Computed values

Formula  Space group  Case  Functional  Result
triclinic Ca₃Pt₄Zn₇  P-1  aluminum dopant on a zinc site (next to 3 Pt and 5 Zn), 1 in every 14 substituted  r2SCAN  a-axis length 4.290 Å; b-axis length 8.025 Å; c-axis length 8.310 Å; ⟨d_NN⟩ (dopant site, 8-fold coordination) 2.747 Å; ΔV_atom/V_atom 0.118 %
tetragonal Ti₆MoFe  I4/mmm  tantalum dopant on a molybdenum site, 1 in every 4 substituted  r2SCAN  a-axis length 4.381 Å; c-axis length 13.24 Å; ⟨d_NN⟩ (dopant site, 8-fold coordination) 2.678 Å; ΔV_atom/V_atom 0.625 %
tetragonal Pt₂Ag  I4/mmm  gold dopant on a platinum site, 1 in every 18 substituted  r2SCAN  a-axis length 2.762 Å; c-axis length 12.54 Å; ⟨d_NN⟩ (dopant site, 12-fold coordination) 2.829 Å; ΔV_atom/V_atom 0.481 %
chalcopyrite cadmium silicon diarsenide  -  rhodium dopant on a silicon site, 1 in every 8 substituted  r2SCAN  a-axis length 5.925 Å; c-axis length 10.95 Å; ⟨d_NN⟩ (dopant site, 4-fold coordination) 2.365 Å; ΔV_atom/V_atom 0.223 %
Ba2InGa3Ge4  P-4m2  Zn substituting for In, 1 in 4  r2SCAN  a-axis length 4.849 Å; c-axis length 10.06 Å; ⟨d_NN⟩ (dopant site, 4-fold coordination) 2.653 Å; ΔV_atom/V_atom -1.552 %
tetragonal Ag₉Ga₂Sn  P4/mmm  -  r2SCAN  a-axis length 4.177 Å; c-axis length 12.10 Å
hexagonal Hf₅Si₃  P6₃/mcm  indium dopant on a silicon site, 1 in every 12 substituted  r2SCAN  a-axis length 7.902 Å; c-axis length 5.510 Å; ⟨d_NN⟩ (dopant site, 11-fold coordination) 2.958 Å; ΔV_atom/V_atom 1.672 %
Ca3ZnN  Pm-3m  O substituting for N, 1 in 8  r2SCAN  a-axis length 4.863 Å; ⟨d_NN⟩ (dopant site, 6-fold coordination) 2.465 Å; ΔV_atom/V_atom -0.390 %
tetragonal LaRh₂Si₂  I4/mmm  -  r2SCAN  a-axis length 4.125 Å; c-axis length 10.34 Å; D_calc 7.568 g/cc; mean distance to the closest neighbouring atom 2.569 Å; shortest interatomic distance d_min 2.409 Å
monoclinic SnGeSSe₃  P2₁/m  -  r2SCAN+D3(BJ)  a-axis length 6.150 Å; b-axis length 3.675 Å; c-axis length 12.68 Å
Y4Sc4CdIn23  I4/mmm  -  r2SCAN  a-axis length 9.103 Å; c-axis length 18.18 Å
monoclinic TaMoS₃Se  Cm  chlorine dopant on a sulfur site (site 1 of 3), 1 in every 18 substituted  r2SCAN+D3(BJ)  a-axis length 12.44 Å; b-axis length 3.285 Å; c-axis length 5.696 Å; ⟨d_NN⟩ (dopant site, 3-fold coordination) 2.506 Å; ΔV_atom/V_atom 0.189 %